First-principles data

At the DFT (r2SCAN) level, monoclinic Mg$_2$Cr$_8$Ir$_4$Pd$_9$Ag (space group Pm) shows a mass per unit volume of 10.92 g/cm^3, an energy above the convex hull of competing phases of 29 meV/atom, a cohesive energy (E$_{coh}$) of 4.41 eV atom⁻¹ and a D(E$_F$) of 0.57 per eV per atom.

According to DFT (r2SCAN), orthorhombic Ni$_6$GaTe$_2$ (space group Cmmm) has a mass per unit volume of 8.65 g/cm^3, a cohesive energy (E$_{coh}$) of 4.11 eV atom⁻¹ and a D(E$_F$) of 0.465 per eV per atom.

At the r2SCAN+rVV10 level, monoclinic gallium oxide (space group C2/m) shows a mass per unit volume of 5.93 g/cm^3, an energy above the convex hull of competing phases of 74 meV/atom and a cohesive energy (E$_{coh}$) of 5.00 eV atom⁻¹. In the lab, Ga2O3 (corundum, R-3c) shows a density of 6.44 g/cm³ (calculated from unit cell). In the lab, Ga2O3 (β, monoclinic, C2/m) shows a cohesive energy of 4.9031 eV per atom (0 K).

At the r2SCANh level, tetragonal NaLi$_5$Cu$_4$Be$_5$Sn$_4$SiS$_{20}$ (space group I$\bar{4}$) shows a mass per unit volume of 3.28 g/cm^3 and an energy above the convex hull of competing phases of 25 meV/atom.

At the r2SCAN+rVV10 level, tetragonal tristrontium silicate (space group P4/ncc) shows a mass per unit volume of 4.82 g/cm^3, an energy above the convex hull of competing phases of 4 meV/atom and a cohesive energy (E$_{coh}$) of 6.05 eV atom⁻¹.

At the DFT (PBEsol) level, cubic indium phosphide (space group Pa$\bar{3}$) shows a mass per unit volume of 5.26 g/cm^3, an energy above the convex hull of competing phases of 107 meV/atom and a D(E$_F$) of 0.00 per eV per atom. As measured, InP (cubic, F-43m) has a density of 4.79 g/cm³.

At the r2SCAN+rVV10 level, BiGaF8 (space group C2/m) shows a mass per unit volume of 4.76 g/cm^3, an energy above the convex hull of competing phases of 27 meV/atom and a cohesive energy (E$_{coh}$) of 3.61 eV atom⁻¹.

According to r2SCAN+rVV10, rhombohedral magnesium metastannate (space group R3c) has a mass per unit volume of 5.75 g/cm^3, an energy above the convex hull of competing phases of 0 meV/atom and a cohesive energy (E$_{coh}$) of 5.15 eV atom⁻¹.

According to DFT (r2SCAN), tetragonal Sc$_4$CO$_3$ (space group I4/mmm) has a mass per unit volume of 4.37 g/cm^3, an energy above the convex hull of competing phases of 3 meV/atom, a cohesive energy (E$_{coh}$) of 6.75 eV atom⁻¹ and a D(E$_F$) of 0.27 per eV per atom.

At the DFT (r2SCAN) level, hexagonal TlMo$_3$Se$_3$ (space group P6$_3$/m) shows a mass per unit volume of 7.45 g/cm^3, an energy above the convex hull of competing phases of -62 meV/atom and a cohesive energy (E$_{coh}$) of 4.38 eV atom⁻¹.

According to optB86b-vdW, La3O3(OH)Se (space group R-3m) has a mass per unit volume of 5.93 g/cm^3 and an energy above the convex hull of competing phases of 12 meV/atom.

At the r2SCAN+rVV10 level, trigonal Li$_5$Ta$_{24}$Se$_{49}$ (space group P3m1) shows a mass per unit volume of 7.87 g/cm^3, an energy above the convex hull of competing phases of 46 meV/atom, a cohesive energy (E$_{coh}$) of 5.33 eV atom⁻¹ and a D(E$_F$) of 0.41 per eV per atom.

At the DFT (r2SCAN) level, cubic V$_6$NiPd (space group Pm$\bar{3}$) shows a mass per unit volume of 7.42 g/cm^3, an energy above the convex hull of competing phases of 15 meV/atom, a cohesive energy (E$_{coh}$) of 4.75 eV atom⁻¹ and a D(E$_F$) of 0.94 per eV per atom.

At the revTPSS level, L12 MgPt$_3$ shows a mass per unit volume of 16.92 g/cm^3 and a D(E$_F$) of 0.91 per eV per atom.

According to DFT (r2SCAN), trigonal Pd$_6$Pt$_3$AsTe$_{17}$ (space group P3m1) has a mass per unit volume of 8.60 g/cm^3, an energy above the convex hull of competing phases of 22 meV/atom, a cohesive energy (E$_{coh}$) of 3.43 eV atom⁻¹ and a D(E$_F$) of 0.41 per eV per atom.

At the DFT (r2SCAN) level, tetragonal RbBa$_2$Sr$_2$Ca$_2$H$_5$S$_4$ (space group I4/mmm) shows a mass per unit volume of 3.32 g/cm^3, an energy above the convex hull of competing phases of 66 meV/atom and a cohesive energy (E$_{coh}$) of 3.69 eV atom⁻¹.

According to r2SCAN+D4, beta-vanadium pentoxide has a mass per unit volume of 3.82 g/cm^3 and an energy above the convex hull of competing phases of 24 meV/atom. When V2O5 (rhombic, Pmmn) is measured, the density is 3.357 g/cm³ (291 K).

At the DFT (r2SCAN) level, CrB-type ZrCu shows a mass per unit volume of 7.39 g/cm^3, an energy above the convex hull of competing phases of 31 meV/atom, a cohesive energy (E$_{coh}$) of 4.93 eV atom⁻¹ and a D(E$_F$) of 0.89 per eV per atom. In the lab, ZrCu (amorphous) shows a density of 7.3 g/cm³ (metallic glass).

At the r2SCAN+rVV10 level, triclinic MnSn$_4$O$_4$(PO$_4$)$_5$ (space group P1) shows a mass per unit volume of 3.84 g/cm^3, an energy above the convex hull of competing phases of 76 meV/atom and a cohesive energy (E$_{coh}$) of 5.09 eV atom⁻¹.

According to DFT (r2SCAN), ordered inverse spinel Mg$_2$VO$_4$ (space group P4$_1$22) has a mass per unit volume of 3.69 g/cm^3, an energy above the convex hull of competing phases of 22 meV/atom and a cohesive energy (E$_{coh}$) of 5.62 eV atom⁻¹. In the lab, Mg2VO4 (spinel, Fd-3m) shows a density of 3.66 g/cm³ (X-ray density).

At the r2SCAN+rVV10 level, orthorhombic potassium cuprate(III) (space group Cmcm) shows a mass per unit volume of 3.33 g/cm^3, an energy above the convex hull of competing phases of -66 meV/atom and a cohesive energy (E$_{coh}$) of 3.87 eV atom⁻¹.

At the r2SCAN+U level, triclinic Ni$_7$Ga$_2$O$_{10}$ (space group P1) shows a mass per unit volume of 6.53 g/cm^3 and an energy above the convex hull of competing phases of 49 meV/atom.

At the optB86b-vdW level, rhombohedral Ge$_2$S$_3$ (space group R$\bar{3}$) shows a mass per unit volume of 3.28 g/cm^3 and an energy above the convex hull of competing phases of 40 meV/atom.

According to optB86b-vdW, HfW17S36 (space group P-6m2) has a mass per unit volume of 7.56 g/cm^3, an energy above the convex hull of competing phases of 29 meV/atom and a D(E$_F$) of 0.14 per eV per atom.